{"formula": "V5Ir", "sg": "Cmmm", "case": "at 8 GPa", "xc": "rVV10", "DOS near EF (about ±0.2 eV) [states/eV per atom]": 0.795}
{"formula": "V2W2Mo3", "sg": "C2/m", "case": "-2.25% biaxial strain in the (001) plane, other dimensions held", "xc": "r²SCAN", "DOS near EF (about ±0.2 eV) [states/eV per atom]": 0.473, "energy difference ΔE with respect to the unstrained lattice [meV per atom]": 31.55, "avg. in-plane stress (+ = tension) [GPa]": -15.55}